compound & case & theory & remark & result \\
\hline
Ir(111), with a quarter layer of O in fcc hollows (2×2) & I atom (bonded to Hf) of intact adsorbed HfI4, coverage 0.98 per nm² & PBEsol ΔSCF on r2SCAN+rVV10 geometries & not checked against measurements; partly dissociated, with a bond stretched by over 18%; at best metastable, as a reacted form is lower; a bond of the surface opens & chemical shift of the iodine 3d5/2 binding energy relative to iodine bonded to hafnium in HfI$_{4}$ vapour, corrected by adding the work function of the adsorbate-free surface -1.79 eV \\
non-crystalline SiO$_{2}$ carrying 4.1 OH per nm² of surface & I atom (in a molecule with no bond to the surface; bonded to C; accepting 2 H bonds from O) of intact adsorbed EtI, adsorbed at a surface density of 0.69 × 10¹⁴ per cm² & PBEsol ΔSCF on r2SCAN+rVV10 geometries & not checked against measurements; one small patch, and a learned potential made the glass; the surface is metastable, as it has a lower form & core-level I 3d5/2 binding-energy shift (relative to I bonded to C in gaseous EtI) -0.24 eV \\